According to r2SCAN+rVV10, triclinic Tm₂Te₅O₁₃ (space group P1̄) (remark: 4f levels left out) has an exfoliation energy normalised by in-plane area of 49.2 meV/Å², an exfoliation energy of 69 meV atom⁻¹, a monolayer ionization energy of 5.80 eV and an electron affinity (EA) of a single layer of 2.23 eV.
At the r2SCAN+rVV10 level, the (001) surface of vulcanite CuTe (space group Pmmn) (Te termination above Cu) shows a workfunction of 4.7 eV.
At the r2SCAN+rVV10 with HSE06 band edges level, interstitial Ge in GeSb2Te4 (space group R3m) (in the growth that favours it most) (remark: further charges may be stable) shows a formation energy (charge +4, Fermi level at VBM) of 2.05 eV, a formation energy (charge +3, Fermi level at VBM) of 1.76 eV, a formation energy (charge +2, Fermi level at VBM) of 1.50 eV, a formation energy (charge -1, Fermi level at VBM) of 2.71 eV and a formation energy (charge -2, Fermi level at VBM) of 2.72 eV.
According to r²SCAN, the (001) surface of stannite-type GaZn₂CuS₄ (half a plane of Zn termination above 2 S) has a surface energy of 0.8 J m⁻².
At the r2SCAN+rVV10 level, an isolated W solute atom in pyrite-type Bi₂Pt (space group Pa3̄) (remark: it replaces Bi) shows a solution energy E_sol at solute saturation of 3.07 eV and a volume change ΔV of -6.0 Å³ per solute atom.
According to HSE, the (111) surface of low-temperature monoclinic BiBaO₃ (space group P2₁/c) (2 O termination above 2 O and O, from the bulk band edges) has an ionization energy of 5.0 eV.
At the r2SCAN with HSE06 band edges level, Mo on Zr's site in ZrO2 (space group Pca21) (in the growth that favours it most) shows a midgap formation energy of 0.89 eV.
At the r2SCAN+rVV10 with HSE06 band edges level, S vacancy in BiInTeS2 (space group P21/m) (site 2e at 0.9 0.25 0.57, in the growth that favours it most) (remark: further charges may be stable) shows a midgap formation energy of 0.21 eV.
According to r²SCAN, the (001) surface of orthorhombic GaCoHo (space group Pnma) (Ho termination above Ga) has a workfunction of 2.5 eV.
According to r2SCAN with HSE06 band edges, interstitial Se in Cu3PSe2S2 (space group Pmn21) (remark: further charges may be stable) has a no. of unpaired electrons for defect charge +1 of 1 and a no. of unpaired electrons for defect charge 0 of 0.00.
At the r²SCAN level, the (031) surface of Hf2TiIr2In3 (space group Amm2) (ending in 2 In over In) shows a workfunction of 4.3 eV.
At the r2SCAN with HSE06 band edges level, a P-for-N substitution in pyrite-type SiN₂ (remark: further charges may be stable) shows a charge-state transition level (2+/+) referenced to the VBM of 0.39 eV, a charge-state transition level (2+/+) under the CBM of 6.34 eV, a charge-state transition level (+/0) referenced to the VBM of 0.87 eV and a charge-state transition level (+/0) under the CBM of 5.86 eV.
At the r2SCAN+rVV10 level, the (40-1) surface of Si2SeS3 (space group Cm) (ending in S over S, from the bulk band edges) shows an electron affinity χ of 3.5 eV.
According to r2SCAN+rVV10 with HSE06 band edges, a N-for-Se substitution in orthorhombic SiSeS (space group Cmmm) (remark: further charges may be stable) has a no. of unpaired electrons for defect charge 0 of 1 and a no. of unpaired electrons for defect charge -1 of 0.00.
According to HSE, a Te-on-Cd antisite in tetragonal CdAg₂SiTe₄ (space group I4̄2m) (remark: further charges may be stable) has a charge-state transition level (0/2-) referenced to the VBM of 1.01 eV and a charge-state transition level (0/2-) under the CBM of 0.10 eV.
At the r2SCAN with HSE06 band edges level, a N-for-S substitution in monoclinic In₆S₇ (space group P2₁/m) (site 2e at 0.56 0.25 0.59, in the growth that favours it most) (remark: further charges may be stable) shows a midgap formation energy of 2.28 eV.
According to r²SCAN, an isolated Sn solute atom in δ-NbN (remark: it replaces Nb) has a solution energy E_sol at solute saturation of 3.30 eV and a volume change ΔV of 8.4 Å³ per solute atom.
According to r2SCAN with HSE06 band edges, Sr vacancy in SrAg2SiS4 (space group I222) (in the growth that favours it most) has a formation energy (charge 0, Fermi level at VBM) of -0.04 eV, a formation energy (charge -1, Fermi level at VBM) of 0.00 eV and a formation energy (charge -2, Fermi level at VBM) of 0.16 eV.
At the r²SCAN level, spinel Sc₂ZnS₄ shows a V/N of 21 Å³/atom.
At the r²SCAN level, F on C's site next to N on C's site in 4H-SiC (space group P63mc) shows a metastable charge-state transition level (3+/2+) referenced to the VBM of 0.14 eV, a metastable charge-state transition level (2+/+) referenced to the VBM of 2.02 eV and a metastable charge-state transition level (+/0) referenced to the VBM of 1.56 eV.
According to r2SCAN+rVV10 with HSE06 band edges, a N-for-Te substitution in tetragonal Al₃AgAs₂Te₂ (space group P4̄m2) (in the growth that favours it most) has a formation energy (charge 0, Fermi level at VBM) of 3.00 eV and a formation energy (charge -1, Fermi level at VBM) of 3.10 eV.
At the r2SCAN with HSE06 band edges level, a K interstitial in scheelite-type TcKO₄ (remark: further charges may be stable) shows a no. of unpaired electrons for defect charge +1 of 0.00 and a no. of unpaired electrons for defect charge 0 of 1.
According to r2SCAN+rVV10 with HSE06 band edges, a S-for-O substitution in triclinic C₁₇H₁₇ClN₂O₃ (space group P1̄) (site 2i at 0.13 0.06 0.26, in equilibrium with the phases into which the crystal would decompose) (remark: further charges may be stable) has a midgap formation energy of 0.09 eV.
At the r²SCAN level, the (001) surface of monoclinic Zn₃Ni₂La₄ (space group P2/m) (Zn termination above La) shows a surface energy of 1.0 J m⁻².